Cd incorporated on the Ga sublattice (CdGa) in wurtzite GaN (charge 0, spin 1/2, about Cs symmetry, nucleus: Ga with 4 N at 1.94 to 1.95 Å, 1.95 Å from the atom with the most spin) was studied in HSE06 hybrid DFT (remark: the isotropic part lacks core polarization), where its A_iso(⁶⁹Ga) equals -86.1 MHz and its b(⁶⁹Ga) (axial hf term, A∥ = a + 2b) equals 1.73 MHz.
W on Ga's site in beta-Ga2O3 (C2/m) (charge +1, spin 1, on the Ga site with 6 O at a mean 2.00 Å, about C1 symmetry, nucleus: Ga with 6 O at 1.91 to 2.13 Å, 3.13 Å from the atom with the most spin) was studied in PBEsol on HSE06 geometries (remark: the isotropic part lacks core polarization), where its A_iso(⁶⁹Ga) equals 162 MHz and its b(⁶⁹Ga) (axial hf term, A∥ = a + 2b) equals 1.60 MHz.